First-principles data

(101)-oriented alpha-cristobalite SiO2 with 4.9 Q3 Si-OH surface sites per nm², band of the O-H stretch of weakly hydrogen-bonded OH bonded to Si (the lower in wavenumber of 2 such; one mode per cell) at the reacting site before the step O-H* + Hf(OEt)4 → O-Hf(OEt)3* + EtOH, 1.6 nm² cell by r2SCAN+rVV10 => average length of the stretching bonds 0.968 angstrom, axial component of the bond's Cartesian interatomic force constant 47.1 eV/Å², HB length (H...O) 2.30 angstrom